Calculations on a Ca_{Hf}-Sc_{Hf} pair in monoclinic hafnium(IV) oxide in P2_1/c with PBE0 (remark: the host may rearrange around Ca_Hf–Sc_Hf(-1); the host may rearrange around Ca_Hf(0)) yield a binding energy Eb for Ca_{Hf}^× + Sc_{Hf}′ ⇌ (Ca_{Hf}–Sc_{Hf})′ (energy cost of separating the pair) of 0.47 eV.

Calculations on a F_{O}-Ga_{Hf} pair in ordered Hf0.5Zr0.5O2 in Pc (chemically ordered alloy) with DFT-HSE06 (remark: the host may rearrange around F_O–Ga_Hf(-2); some electrons of Ga_Hf(-3) may be the host's own; the host may rearrange around Ga_Hf(-3)) yield a binding energy Eb for Fermi energy at the conduction band edge (energy cost of separating the pair) of 0.52 eV.

With DFT-HSE06, we obtain for a Mg_{Ga}-Zn_{Ga} pair in GaN (gallium mononitride) a binding energy Eb for Mg_{Ga}^× + Zn_{Ga}^× ⇌ (Mg_{Ga}–Zn_{Ga})^× (energy cost of separating the pair) of 0.26 eV, a binding energy Eb for Mg_{Ga}′ + Zn_{Ga}^× ⇌ (Mg_{Ga}–Zn_{Ga})′ (energy cost of separating the pair) of 0.18 eV and a binding energy Eb for Mg_{Ga}′ + Zn_{Ga}′ ⇌ (Mg_{Ga}–Zn_{Ga})′′ (energy cost of separating the pair) of -0.50 eV.

Calculations on a pair made of Si-site P and Si-site vanadium in 4H-carborundum with DFT-r2SCAN yield a binding energy Eb for P_{Si}^• + V_{Si}^• ⇌ (P_{Si}–V_{Si})^•• (energy cost of separating the pair) of -0.43 eV, a binding energy Eb for P_{Si}^• + V_{Si}^× ⇌ (P_{Si}–V_{Si})^• (energy cost of separating the pair) of 0.09 eV and a binding energy Eb for P_{Si}^• + V_{Si}′ ⇌ (P_{Si}–V_{Si})^× (energy cost of separating the pair) of 0.54 eV.

With DFT-HSE06, we obtain for an Al_{Sn}-Nb_{Sn} pair in rutile tin(IV) oxide in P4_2/mnm a binding energy Eb for Al_{Sn}^× + Nb_{Sn}^• ⇌ (Al_{Sn}–Nb_{Sn})^• (energy cost of separating the pair) of 0.15 eV and a binding energy Eb for Al_{Sn}′ + Nb_{Sn}^• ⇌ (Al_{Sn}–Nb_{Sn})^× (energy cost of separating the pair) of 0.52 eV.

Calculations on a La_{Zr}-Ta_{Zr} pair in baddeleyite (zirconium(IV) oxide) with DFT-r2SCAN (remark: the host may rearrange around La_Zr–Ta_Zr(+2); the host may rearrange around La_Zr(+1)) yield a binding energy Eb for La_{Zr}^• + Ta_{Zr}^• ⇌ (La_{Zr}–Ta_{Zr})^•• (energy cost of separating the pair) of -0.02 eV.

Calculations on Hf on Si's site next to interstitial F in alpha-quartz SiO2 in P3221 with DFT-HSE06 (remark: Hf_Si–F_i(+1) can rearrange into a lower defect; Hf_Si–F_i can rearrange into a lower defect; the host may rearrange around Hf_Si–F_i(+1); F_i(+1) can rearrange into a lower defect; F_i can rearrange into a lower defect) yield a binding energy Eb for Fermi energy at the valence band edge (energy cost of separating the pair) of 0.72 eV.

With PBE0, we obtain for a N_{O}-Va_{O} pair in hexagonal lanthanum sesquioxide (remark: N_O–v_O(+7) has rearranged away from the named sites; N_O–v_O(+7) may not be converged; the host may rearrange around N_O(+5); N_O(+5) may not be converged; a level of N_O–v_O may be missing) a binding energy Eb for N_{O}^••••• + Va_{O}^•• ⇌ (N_{O}–Va_{O})^••••••• (energy cost of separating the pair) of -0.87 eV.

With DFT-r2SCAN, we obtain for C on Si's site next to Ga on Si's site in diamond cubic Si in Fd-3m a binding energy Eb for C_{Si}^× + Ga_{Si}′ ⇌ (C_{Si}–Ga_{Si})′ (energy cost of separating the pair) of 0.33 eV.

With DFT-r2SCAN, we obtain for Al on B's site next to Be on B's site in h-BN in P63/mmc a binding energy Eb for Al_{B}^× + Be_{B}^× ⇌ (Al_{B}–Be_{B})^× (energy cost of separating the pair) of 0.46 eV and a binding energy Eb for Al_{B}^× + Be_{B}′ ⇌ (Al_{B}–Be_{B})′ (energy cost of separating the pair) of 0.00 eV.

With DFT-r2SCAN, we obtain for a Hf_{Ga}-In_{Ga} pair in monoclinic gallium sesquioxide a binding energy Eb for Hf_{Ga}^• + In_{Ga}^× ⇌ (Hf_{Ga}–In_{Ga})^• (energy cost of separating the pair) of 0.00 eV.

With DFT-r2SCAN, we obtain for a Ti_{Hf}-Va_{Hf} pair in hafnon (hafnium(IV) silicate) (remark: Ti_Hf–v_Hf(-5) may not be converged; v_Hf(-4) may not be converged) a binding energy Eb for Ti_{Hf}′ + Va_{Hf}′′′′ ⇌ (Ti_{Hf}–Va_{Hf})′′′′′ (energy cost of separating the pair) of -1.20 eV.

With PBE0, we obtain for an Al_{Ga}-Va_{Ga} pair in InGaZnO4 (indium gallium zinc oxide) in P2/m (chemically ordered alloy) (remark: the host may rearrange around Al_Ga–v_Ga(0); Al_Ga–v_Ga can rearrange into a lower defect; the host may rearrange around v_Ga(0); v_Ga can rearrange into a lower defect) a binding energy Eb for Al_{Ga}^× + Va_{Ga}^× ⇌ (Al_{Ga}–Va_{Ga})^× (energy cost of separating the pair) of 0.04 eV.

Calculations on a Ge_{Si}-O_{i} pair in β-trisilicon tetranitride in P6_3/m with PBE0 yield a binding energy Eb for Ge_{Si}^× + O_{i}^× ⇌ (Ge_{Si}–O_{i})^× (energy cost of separating the pair) of 0.01 eV.

Calculations on a C_{N}-N_{O} pair in Si2N2O (disilicon dinitride oxide) in Cmc2_1 with DFT-r2SCAN yield a binding energy Eb for C_{N}^• + N_{O}^• ⇌ (C_{N}–N_{O})^•• (energy cost of separating the pair) of 0.21 eV, a binding energy Eb for C_{N}^× + N_{O}^• ⇌ (C_{N}–N_{O})^• (energy cost of separating the pair) of 0.42 eV, a binding energy Eb for C_{N}^× + N_{O}^× ⇌ (C_{N}–N_{O})^× (energy cost of separating the pair) of 0.05 eV, a binding energy Eb for C_{N}^× + N_{O}′ ⇌ (C_{N}–N_{O})′ (energy cost of separating the pair) of 0.11 eV and a binding energy Eb for C_{N}′ + N_{O}′ ⇌ (C_{N}–N_{O})′′ (energy cost of separating the pair) of -0.67 eV.

With PBE0, we obtain for a Ga_{Al}-Hf_{Al} pair in AlN (aluminium nitride) a binding energy Eb for Ga_{Al}^× + Hf_{Al}^• ⇌ (Ga_{Al}–Hf_{Al})^• (energy cost of separating the pair) of 0.02 eV, a binding energy Eb for Ga_{Al}^× + Hf_{Al}^× ⇌ (Ga_{Al}–Hf_{Al})^× (energy cost of separating the pair) of 0.01 eV and a binding energy Eb for Ga_{Al}^× + Hf_{Al}′ ⇌ (Ga_{Al}–Hf_{Al})′ (energy cost of separating the pair) of 0.43 eV.

With DFT-r2SCAN, we obtain for a C_{Al}-La_{Al} pair in alpha-aluminum(III) oxide (remark: the host may rearrange around C_Al(-2)) a binding energy Eb for C_{Al}′′ + La_{Al}^× ⇌ (C_{Al}–La_{Al})′′ (energy cost of separating the pair) of 1.30 eV.

With PBE0, we obtain for a Zr_{In}-Zr_{In} pair in cubic diindium trioxide a binding energy Eb for Zr_{In}^• + Zr_{In}^• ⇌ (Zr_{In}–Zr_{In})^•• (energy cost of separating the pair) of -0.27 eV.

With DFT-HSE06, we obtain for a Si_{Ga}-Va_{As} pair in GaAs (gallium monoarsenide) (remark: Si_Ga–v_As(-1) can rearrange into a lower defect; Si_Ga–v_As can rearrange into a lower defect; v_As can rearrange into a lower defect) a binding energy Eb for Si_{Ga}^• + Va_{As}′ + e⁻ ⇌ (Si_{Ga}–Va_{As})′ (energy cost of separating the pair) of 0.62 eV.

Calculations on a N_{O}-N_{O} pair in Cu2O (red copper oxide) in Pn-3m with DFT-HSE06 yield a binding energy Eb for N_{O}^× + N_{O}^• ⇌ (N_{O}–N_{O})^• (energy cost of separating the pair) of 0.19 eV, a binding energy Eb for N_{O}^× + N_{O}^× ⇌ (N_{O}–N_{O})^× (energy cost of separating the pair) of 0.14 eV, a binding energy Eb for N_{O}′ + N_{O}^× ⇌ (N_{O}–N_{O})′ (energy cost of separating the pair) of 0.24 eV and a binding energy Eb for N_{O}′ + N_{O}′ ⇌ (N_{O}–N_{O})′′ (energy cost of separating the pair) of -0.39 eV.

With DFT-HSE06, we obtain for a Sb_{Si}-H_{i} pair in zinc-blende Si0.5Ge0.5 in F-43m (chemically ordered alloy) (remark: Sb_Si–H_i can rearrange into a lower defect) a binding energy Eb for Fermi energy at the valence band edge (energy cost of separating the pair) of -0.41 eV.

With PBE0, we obtain for a F_{O}-Va_{O} pair in ZnO (zinc monoxide) a binding energy Eb for F_{O}^• + Va_{O}^•• ⇌ (F_{O}–Va_{O})^••• (energy cost of separating the pair) of -0.82 eV and a binding energy Eb for F_{O}^• + Va_{O}^× ⇌ (F_{O}–Va_{O})^• (energy cost of separating the pair) of 0.06 eV.

Calculations on an As_{Ge}-O_{i} pair in Ge (germanium) with DFT-r2SCAN yield a binding energy Eb for As_{Ge}^• + O_{i}^× ⇌ (As_{Ge}–O_{i})^• (energy cost of separating the pair) of 0.15 eV.